With r²SCAN, we obtain for hexagonal CrNiGe (P-62m, no. 189) (remark: metallic, and in good metals electrons carry most of the heat) a bulk over shear modulus of 1.90, a longitudinal sound speed of 5.64 km/s, a transverse sound speed of 3.14 km/s, a mean sound speed of 3.49 km/s, a Debye temperature of 438 K and a minimum lattice thermal conductivity of 1.2 W/(m K).